formula & space group & system & functional & result \\
\hline
GeNb2 & I4/mmm, #139 & - & GGA-PBEsol & average volume per atom 17 Å³/atom \\
CrN3VZr & P3m1, #156 & -0.75% biaxial strain in the (0001) plane & DFT-LDA & energy difference ΔE with respect to the unstrained lattice 1.570 meV/atom; mean biaxial stress (tension positive) -3.812 GPa \\
Ag2VZn5 & I4/mmm, #139 & - & PET-OMat-S (machine-learned potential) & average volume per atom 15 Å³/atom \\
SSeSn & Pm, #6 & - & HSE06+D3 & mass density 5.067 g/cm^3; ⟨dNN⟩ 2.607 Å; lattice parameter a 6.455 Å; b-axis lattice constant 3.733 Å; cell parameter along the c axis 12.50 Å; β angle of the conventional unit cell 90.36 degrees \\